Computed values

Si(CH₃)₄ + SiHCl → CH₃SiHClSi(CH₃)₂CH₃ (insertion, gas phase) by transition-state theory with Eckart tunneling on r2SCAN-D4//ωB97X-D3(BJ) (remark: the same calculation in ωB97M-V missed its lab check on rates; may be far slower at low pressure) -> log10 of the high-pressure-limit rate constant (cm³ molecule⁻¹ s⁻¹) at 100 °C -21.1, log10 of the high-pressure-limit rate constant (cm³ molecule⁻¹ s⁻¹) at 200 °C -19.7, log10 of the high-pressure-limit rate constant (cm³ molecule⁻¹ s⁻¹) at 300 °C -18.7, log10 of the high-pressure-limit rate constant (cm³ molecule⁻¹ s⁻¹) at 400 °C -18.0
gas-phase protolysis Mo(CH2CHCH2)Cp(CO)2 + (CH3)2NNH2 → Mo(CH3N(CH3)NH)Cp(CO)2 + CH3CHCH2 by transition-state theory with Eckart tunneling on r2SCAN-D4//ωB97X-D3(BJ) (remark: the same calculation in ωB97M-V missed its lab check on rates) -> log10 of the high-pressure-limit rate constant (cm³ molecule⁻¹ s⁻¹) at 100 °C -28.0, log10 of the high-pressure-limit rate constant (cm³ molecule⁻¹ s⁻¹) at 200 °C -25.4, log10 of the high-pressure-limit rate constant (cm³ molecule⁻¹ s⁻¹) at 300 °C -23.7, log10 of the high-pressure-limit rate constant (cm³ molecule⁻¹ s⁻¹) at 400 °C -22.4
vapor-phase ligand metathesis of Pt(CH₂CHCH₂)₂ with GeH₄ giving PtH(CH₂CHCH₂) and GeH₃CH₂CHCH₂ by transition-state theory with Eckart tunneling on PW6B95-D3(BJ)//ωB97X-D3(BJ) (remark: not checked against measurements) -> log10 of the high-pressure-limit rate constant (cm³ molecule⁻¹ s⁻¹) at 100 °C -25.3, log10 of the high-pressure-limit rate constant (cm³ molecule⁻¹ s⁻¹) at 200 °C -22.8, log10 of the high-pressure-limit rate constant (cm³ molecule⁻¹ s⁻¹) at 300 °C -21.1, log10 of the high-pressure-limit rate constant (cm³ molecule⁻¹ s⁻¹) at 400 °C -19.9
gas-phase formation of SiH₃Cl and HCl from SiH₂Cl₂ and H₂ by protonolysis by transition-state theory with Eckart tunneling on r2SCAN-D4//ωB97X-D3(BJ) (remark: the same calculation in ωB97M-V missed its lab check on rates) -> log10 of the high-pressure-limit rate constant (cm³ molecule⁻¹ s⁻¹) at 100 °C -40.3, log10 of the high-pressure-limit rate constant (cm³ molecule⁻¹ s⁻¹) at 200 °C -34.3, log10 of the high-pressure-limit rate constant (cm³ molecule⁻¹ s⁻¹) at 300 °C -30.3, log10 of the high-pressure-limit rate constant (cm³ molecule⁻¹ s⁻¹) at 400 °C -27.5
gas-phase reaction (MeCp)Rh(1,3-chd) + CH₃SH → Rh(CH₃S)(1,3-chd) + MeCpH, MeCpH: 1-methylcyclopentadiene, chd: 1,3-cyclohexadiene by transition-state theory with Eckart tunneling on ωB97M-V//ωB97X-D3(BJ) (remark: this method missed its lab check on rates; part of the path wasn't followed, so the barrier may be higher) -> log10 of the high-pressure-limit rate constant (cm³ molecule⁻¹ s⁻¹) at 100 °C -28.3, log10 of the high-pressure-limit rate constant (cm³ molecule⁻¹ s⁻¹) at 200 °C -25.5, log10 of the high-pressure-limit rate constant (cm³ molecule⁻¹ s⁻¹) at 300 °C -23.6, log10 of the high-pressure-limit rate constant (cm³ molecule⁻¹ s⁻¹) at 400 °C -22.3
MoO₂Cl₂(g) + CH₃C(O)OH(g) → MoO₂(CH₃C(O)O)Cl(g) + HCl(g) by transition-state theory with Eckart tunneling on ωB97M-V//ωB97X-D3(BJ) (remark: this method missed its lab check on rates) -> log10 of the high-pressure-limit rate constant (cm³ molecule⁻¹ s⁻¹) at 100 °C -17.8, log10 of the high-pressure-limit rate constant (cm³ molecule⁻¹ s⁻¹) at 200 °C -17.2, log10 of the high-pressure-limit rate constant (cm³ molecule⁻¹ s⁻¹) at 300 °C -16.8, log10 of the high-pressure-limit rate constant (cm³ molecule⁻¹ s⁻¹) at 400 °C -16.5
gas-phase reaction Hf(CH3O)(MeCp)2(CH3) + HOSiH2OSiH2OH → Hf(OSiH2OSiH2OH)(CH3O)(MeCp)2 + CH4, path: direct proton transfer from the second OH; second reactant: a molecular model of a pair of neighbouring silanols; surface modeled: silica by transition-state theory with Eckart tunneling on r2SCAN-D4//ωB97X-D3(BJ) (remark: not checked against measurements; overstated, as the saddle lies below the reactants) -> log10 of the high-pressure-limit rate constant (cm³ molecule⁻¹ s⁻¹) at 100 °C -18.3, log10 of the high-pressure-limit rate constant (cm³ molecule⁻¹ s⁻¹) at 200 °C -18.4, log10 of the high-pressure-limit rate constant (cm³ molecule⁻¹ s⁻¹) at 300 °C -18.4, log10 of the high-pressure-limit rate constant (cm³ molecule⁻¹ s⁻¹) at 400 °C -18.3